Within revPBE, alpha-Co$_2$SiO$_4$ (remark: in its own antiferromagnetic order) is found to have a net magnetic moment μ of 0.00 Bohr magnetons per atom. Within B3LYP, TiOBr in #59 (remark: it relaxed far from the starting structure; in its own antiferromagnetic order) is found to have a net magnetic moment μ of 0.00 Bohr magnetons per atom. zircon GdVO$_4$ was studied in optB88-vdW (remark: in its own antiferromagnetic order), where its net magnetic moment μ equals 0.00 Bohr magnetons per atom. Within r2SCAN0, perovskite KCoF3 in Pm-3m (remark: in its own antiferromagnetic order) is found to have a net magnetic moment μ of 0.00 Bohr magnetons per atom. Y$_2$C electride in #166 was studied in HSE, where its net magnetic moment μ equals 0.12 Bohr magnetons per atom. Within vdW-DF3-opt2, Ni$_{31}$Si$_{12}$ in #150 is found to have a net magnetic moment μ of 0.00 Bohr magnetons per atom. Co$_3$S$_4$ in #227 was studied in vdW-DF3-opt2, where its net magnetic moment μ equals 0.00 Bohr magnetons per atom. Heusler Rh$_2$MnSn in #225 was studied in SCAN, where its net magnetic moment μ equals 1.26 Bohr magnetons per atom. Measurements on Rh2MnSn (Fm-3m) find a saturation moment per atom of 0.775 μB (L21, spontaneous magnetisation at 4.2 or 5 K).